r2SCAN+rVV10 run on a-Ta₃N₅, reaction Ta-N + HBr → Ta-Br + H-N of one molecule with one Ta-N bond, lowest value found among bonds of this type (remark: this method missed its lab check on reaction energies; a learned potential made the glass; the search is unsure in glasses with a metal; the attacked bond doesn't fully break) finished: energy of the product minus that of the free molecule plus the empty glass = -0.63 eV
RPBE//rev-vdW-DF2 run on the reaction C2H6* → 2 CH3* on Rh(100) (remark: not checked against measurements) finished: ΔE_rxn (species adsorbed separately) = 0.53 eV
RPBE//r2SCAN+rVV10 run on clean AlN(000-1)-2×2 with Al adatoms, reaction GaCl3(g) → GaCl2* + Cl* (dissociative adsorption; GaCl2 goes to the N rest atom and Cl to the Al adatom) at an adatom and the nearest rest atom (bare Al and bare N), 1.00 nm² cell (remark: not checked against measurements; other bonds change too) finished: overall reaction energy, from the separated reactants to the product = -3.85 eV
RPBE//rev-vdW-DF2 run on the reaction CH2CHCH* → C2H2* + CH2* on Al-terminated NiAl(100) (remark: not checked against measurements) finished: ΔE_rxn (species adsorbed separately) = -0.39 eV
HSE06-D3(BJ)//r2SCAN+rVV10 run on bare α-Al2O3(0001), reaction AlMe2* → AlMe* + Me* (further dissociation; following AlMe3 → AlMe2* + Me*; the grafted Al is bonded to three O of the surface), 1.37 nm² cell (remark: not checked against measurements; other bonds change too) finished: net energy change on reaction, ΔE = -0.43 eV
RPBE//rev-vdW-DF2 run on surface decomposition of N,N′-dimethylacetamidinate (Me-amd*) to CH₃NC(CH₃)NCH₂* + H* on Al/Ru-terminated RuAl(110), Me-amd: N,N'-dimethylacetamidinate (remark: not checked against measurements) finished: ΔE_rxn (species adsorbed separately) = -0.13 eV
RPBE//rev-vdW-DF2 run on reaction Co(acac)* → Co(CH3C(O)CC(CH3)O)* + H* on Co/Si-terminated CoSi2(110), acac: acetylacetonate (remark: this method puts whole depositions too far uphill) finished: ΔE_rxn (species adsorbed separately) = -0.14 eV
r2SCAN+rVV10 run on HfF4(100), ligand transfer F* + Al(CH3)3 → CH3* + AlF(CH3)2, which hands CH3 to a top Hf atom (originally bonded to 6 F; already with 1 CH3 in place of as many F), 1.52 nm² cell (remark: not checked against measurements; the product has a lower form) finished: ΔE from the most strongly bound state found to the isolated products = 2.36 eV
HSE06-D3(BJ)//r2SCAN+rVV10 run on clean strained Si(001)-(2×1), ε_∥ = +3.0%, reaction S (adatom) + Si (top layer) → S (top layer) + Si (adatom) (an adatom's exchange into the top layer), 2.51 nm² simulation cell (remark: not checked against measurements; a bare dimer is flat rather than buckled in some state; on this stretched face a flat dimer may be lower) finished: net energy change on reaction, ΔE = 1.45 eV, E_rxn to the product, at the best site located = 0.96 eV
ωB97M-V//r2SCAN+rVV10 run on otherwise clean GaN(101̄0) surface, reaction SiH3* → SiH2* + H* (decomposition of an adsorbed fragment; the group's H moves to a surface Ga atom that is three or more bonds from its site, and its Si atom bonds to a surface N atom that is two bonds from its site) at two bonded surface atoms (Ga-H and N-SiH3), 1.32 nm² simulation cell (remark: not checked against measurements) finished: net energy change on reaction, ΔE = 0.57 eV, E_rxn to the product, at the best site located = -0.49 eV
RPBE//rev-vdW-DF2 run on surface reaction cyclo[C(CH₂C)CHCHCHCH](a) → CHCHCHCHCCH₂C(a) on the Ir(100) facet (remark: not checked against measurements) finished: ΔE_rxn (species adsorbed separately) = 0.51 eV
RPBE//r2SCAN+rVV10 run on otherwise clean Ge(001)-2×1, reaction Al(CH3)2* → AlCH3* + CH3* (decomposition of an adsorbed fragment; the group's CH3 moves to a surface Ge atom that is three or more bonds from its site, and its Al atom bonds to a surface Ge atom that is two bonds from its site) at the two atoms of one dimer (Ge-Al(CH3)2 and Ge-CH3), 2.56 nm² cell (remark: not checked against measurements) finished: E_rxn to the product, at the best site located = -0.43 eV
RPBE//rev-vdW-DF2 run on the reaction CHCHCHCHCH* → CHCHCHCH* + CH* on Al-terminated Ni2Al3(10-11) (remark: not checked against measurements) finished: ΔE_rxn (species adsorbed separately) = -0.71 eV
r2SCAN+rVV10 run on SiO₂(101) (α-cristobalite, 4.9 single silanols/nm²), reaction O-SiH2I* + O → O-SiHI* + OH (hydrogen abstraction by a radical; following O-H* + SiH2I2 → O-SiH2I* + HI; the grafted Si is bonded to one O of the surface), computational cell spanning 1.63 nm^2 (remark: not checked against measurements; a structure isn't fully relaxed) finished: reaction energy ΔE_r before product desorption, referenced to the separated reactants = -1.18 eV, energy change on desorption of the product molecule (adsorbed → gas) = 0.44 eV
RPBE//rev-vdW-DF2 run on reaction Al(CH3CH(CH2)CH3)2* → Al(CH3CH(CH2)CH3)* + CH3CH(CH2)CH3* on Al-terminated D023-ZrAl3(110) (remark: this method puts whole depositions too far uphill) finished: ΔE_rxn (species adsorbed separately) = -0.32 eV
PBE0-D3(BJ) on r2SCAN+rVV10 geometries run on a-La₂Si₂O₇, reaction Si-O + HCl → Si-Cl + H-O of one molecule with one Si-O bond, average of 2 typical bonds (remark: the same calculation in r2SCAN+rVV10 missed its lab check on reaction energies; a learned potential made the glass; the search is unsure in glasses with a metal; many such bonds gave no path; at some sites it includes a lasting rearrangement of the glass) finished: energy of the product minus that of the free molecule plus the empty glass = 1.94 eV